V_O + 2 F near the m-HfO2(001)/a-SiO2 interface (0.7 Å inside the m-HfO2 layer, measured from interface 1) was studied in TASK (remark: one site in one model; includes a wider rearrangement of the stack; involves a charge at which the stack's own anions bond to each other; the same calculation in HSE06 missed its lab check), where its (+2/0) charge transition level above the VBM of monoclinic HfO2 equals 0.40 eV.
Within r2SCAN ΔSCF, a Si atom occupying an As lattice site next to a B vacancy in cubic boron arsenide (charge -2, atom: As with 3 B at 2.06 to 2.10 Å, 2.0 Å from the defect) (remark: such values missed their lab check; one k-point can split like atoms by about 0.3 eV) is found to have an As 3d binding energy shift with respect to the pristine bulk of -2.04 eV, an As 3d initial-state CLS vs. defect-free bulk of -1.93 eV and a final-state contribution to the As 3d core-level shift relative to the perfect crystal of -0.11 eV.
Within r2SCAN+rVV10, a single N atom adsorbed on Au(100) (remark: not checked against measurements) is found to have an energy change on adsorbing an isolated atom on the surface (negative if bound) of -2.017 eV.
The O atom (of those within 4 Å) whose 1s level changes most at an O vacancy (charge +2) in amorphous multicomponent oxide with In, Ga and Zn cations in a mole ratio of 2:3:1 was studied in r2SCAN with half a core hole (remark: such values missed their lab check; a learned potential made the glass; some sites include a lasting rearrangement of the glass), where its O K-edge XAS centroid (528–548 eV, 1 eV broadening, calibrated to the measured ZnO peak), averaged over the 8 sites bonded to 2 In and 1 Ga equals 538.70 eV, its E_centroid (O K-edge XAS, 528–548 eV, 1 eV broadening, calibrated to expt. ZnO peak, avg. of the 5 sites bonded to 2 In + 1 Ga + 1 Zn) equals 538.39 eV, its O K-edge XAS centroid (528–548 eV, 1 eV broadening, calibrated to the measured ZnO peak), averaged over the 7 sites bonded to 1 In and 2 Ga equals 538.89 eV, its E_centroid (O K-edge XAS, 528–548 eV, 1 eV broadening, calibrated to expt. ZnO peak, avg. of the 4 sites bonded to 1 In + 2 Ga + 1 Zn) equals 538.93 eV, its O K-edge XANES onset energy shift with respect to the same atom in the defect-free host, 36-site average equals -0.07 eV and its ΔE_onset (O K-edge XAS, same atom with defect minus without, min over 36 sites) equals -1.24 eV.
gaseous Mo(GeH2Cl)Cl4 was studied in ωB97M-V//ωB97X-D3(BJ), where its 2S+1 (ground state) equals 2.
Within harmonic transition-state theory on r2SCAN+rVV10//rev-vdW-DF2, the ALD surface step Ru(CH3C(O)CHC(CH2)O)* → Ru* + CH3C(O)CHC(CH2)O* on the Al/Ru-terminated RuAl(110) slab (remark: the same calculation in rev-vdW-DF2 missed its lab check on barriers; the saddle has no imaginary mode on a rigid slab; the slab's lower magnetic state isn't used) is found to have a log10 of the forward rate constant in s⁻¹ at 200 °C of 5.5, a log10 of the forward rate constant in s⁻¹ at 300 °C of 6.9, a log10 of the forward rate constant in s⁻¹ at 400 °C of 7.8 and a log10 of the reverse rate constant in s⁻¹ at 300 °C, per site at unit coverages of 9.8.
Within r2SCAN on r2SCAN+rVV10 geometries, reacted RuO4 (turned into CH3O4Ru (with CH3 from the slab, on Si)) on α-cristobalite SiO2(101) with 4.9 Si-CH3 per nm² (coverage 0.61 per nm²) (remark: other products may be lower) is found to have an E_vac(with adsorbate) − E_vac(without adsorbate) of -0.24 eV.
Within r2SCAN+rVV10, PH3 adsorption on the bare tetragonal-phase SrTiO3(001) slab, SrO termination (coverage 0.83 × 10¹⁴ cm⁻², molecular state) (remark: the real surface's reconstruction is left out) is found to have an adsorption-induced deformation energy of the surface of 0.01 eV, a deformation energy of the adsorbate of 0.00 eV, an adsorbate-slab interaction energy, excluding deformation energies of -0.42 eV, a nonlocal dispersion component of E_ads of -0.14 eV, a change in vibrational zero-point energy (ZPE) due to adsorption of 0.06 eV and a harmonic wavenumber of the highest-frequency adsorbate mode of 2420 cm⁻¹.